DFT results

hexagonal cadmium sulfide, uniaxial ε_[11-20] = +2%, ε$_⊥$ = 0 / HSE06@PBE / theoretical direct band gap 2.056 eV [observed: unstrained CdS (P63mc): band gap = 2.42 eV (bulk)]
SnSi$_5$C$_6$ in R3 / GW (G0W0 from PBEsol) / theoretical direct band gap 3.465 eV
C$_3$Si in P3m1 / PBE+D3 / theoretical direct band gap 3.546 eV
ordered In$_{1.5}$Al$_{0.5}$O$_3$ in Cm, constrained to the Ga$_3$AlO$_6$ lattice / LDA / theoretical direct band gap 1.031 eV
ordered BaZr$_{0.5}$Ti$_{0.5}$O$_3$ in P4/mmm, 4 GPa / r²SCAN / theoretical direct band gap 2.790 eV
ordered HgS$_{0.5}$Se$_{0.5}$ in P3m1, -3% isotropic strain within the (0001) plane / r2SCANh (remark: doubtful: the k-mesh, or the interpolation on it, may be too coarse) / theoretical direct band gap 0.252 eV
ordered AlP$_{0.25}$As$_{0.75}$ in Pmm2, +3% isotropic strain within the (001) plane / GGA-PBE / theoretical direct band gap 1.161 eV
Sn2GeSiO8 in Cmm2 / PBE0@PBE / theoretical direct band gap 4.031 eV